formula & symmetry & system & method & result \\
\hline
Zr$_2$PtGe$_2$ & C2/m & - & DFT (r2SCAN) & heat of formation -0.94 eV per atom \\
SrYAgS$_3$ & Cmcm & - & hybrid DFT (HSE06) & calculated smallest direct gap 2.88 eV; calculated E$_g$ (with SOC) 2.66 eV \\
Sc3IrO & Cmcm & - & DFT (r2SCAN) & electric field gradient (EFG) V$_{zz}$ at oxygen nuclei 1.72 ×10²¹ V/m²; asymmetry parameter η of the O EFG tensor 0.20; absolute value of the nuclear quadrupole coupling constant of oxygen 1.07 MHz; highest-frequency O NQR line 0.318 MHz \\
CuPdF$_4$ & Pnc2 & - & r²SCAN+U & electric field gradient (EFG) V$_{zz}$ at copper nuclei 30.6 ×10²¹ V/m²; asymmetry parameter η of the Cu EFG tensor 0.12; absolute value of the nuclear quadrupole coupling constant of copper 163 MHz; highest-frequency Cu NQR line 81.7 MHz \\
Bi3AuS5 & C2/m & - & DFT (r2SCAN) & non-SOC r2SCAN band gap 0.13 eV \\
CaLaPt$_5$Ge$_2$ & P4/mmm & - & DFT (r2SCAN) & interband part of Im ε(ω) at a photon energy of 3 eV 11; interband part of Im ε(ω) at a photon energy of 5 eV 8.1 \\
KMoO$_3$F & P2$_1$/m & - & hybrid DFT (HSE06) & calculated smallest direct gap 4.78 eV; calculated E$_g$ (with SOC) 4.74 eV \\
K2Mn2C12O12·2H2O & P21/c & - & r²SCAN+rVV10 & net spin moment 0.00 μB per atom \\
Y3RuB7 & Cmcm & 99Ru Mössbauer spectrum & DFT (r2SCAN) & δ(Ru) relative to metallic Ru -0.18 mm/s; nuclear quadrupole coupling constant of ruthenium -0.12 mm/s; electric field gradient (EFG) V$_{zz}$ at ruthenium nuclei -1.54 ×10²¹ V/m²; asymmetry parameter η of the Ru EFG tensor 0.26 \\
Rb$_2$AgPbBr$_5$ & Cmc2$_1$ & - & r²SCAN+rVV10 & ⟨V$_{Bader}$⟩(Rb) 27.7 Å3; ⟨V$_{Bader}$⟩(Ag) 24.0 Å3; ⟨V$_{Bader}$⟩(Pb) 25.6 Å3; ⟨V$_{Bader}$⟩(Br) 38.9 Å3 \\
ScMg12 & I4/mmm & - & DFT (r2SCAN) & lightness (L*) 92; CIELAB red-green coordinate a* 0.00; color parameter b* -1; colour coordinate C* (CIELAB) 1 \\
AgPt$_2$S$_4$ & Fd$\bar{3}$m & - & DFT (r2SCAN) & 450 nm reflectance 45 %; 550 nm reflectance 41 %; 633 nm reflectance 39 %; 650 nm reflectance 39 % \\